compound, case, theory, remark, result
M-phase (P21/c) ZrO₂ (100) film with 6 layers of metal ions and vacuum on both sides, 4 H₂O adsorbed on each surface per 28 Å² cell, r2SCAN+rVV10, not checked against measurements; some molecules are loosely bound and turn easily; sensitive to the arrangement of H, "effective coordination number in cation layer 1, counted from the surface with the higher vacuum level 6.8; effective coordination number in cation layer 2, counted from the surface with the higher vacuum level 6.8; effective coordination number in cation layer 3, counted from the surface with the higher vacuum level 6.7; effective coordination number in cation layer 4, counted from the surface with the higher vacuum level 6.7; effective coordination number in cation layer 5, counted from the surface with the higher vacuum level 6.8; effective coordination number in cation layer 6, counted from the surface with the higher vacuum level 6.8"
M-phase (P21/c) Hf₀.₅Zr₀.₅O₂ (1̄01) film with 8 layers of metal ions and vacuum on both sides, "alternating Hf and Zr planes, 3 O per surface per 35 Å² cell replaced by 2 F each", r2SCAN+rVV10, not checked against measurements, "ECN of cation layer 1 from each surface, averaged over the two sides 5.7; ECN of cation layer 2 from each surface, averaged over the two sides 7.2; ECN of cation layer 3 from each surface, averaged over the two sides 6.7; ECN of cation layer 4 from each surface, averaged over the two sides 6.8"
a free-standing (111) film of 3 cation layers cut from polar orthorhombic (Pca21) HfO2, "polar axis c, in-plane lattice relaxed, with areas as cut, bare", r2SCAN+rVV10, not checked against measurements, "effective coordination number in cation layer 1, counted from the positively polarized surface 5.8; effective coordination number in cation layer 2, counted from the positively polarized surface 6.7; effective coordination number in cation layer 3, counted from the positively polarized surface 5.7"